compound & space group & method & computed VBM–CBM gap [eV] \\
\hline
Ba$_{3}$Sr$_{3}$S$_{2}$Se$_{4}$ & #8 & DFT-r2SCAN & 2.50 \\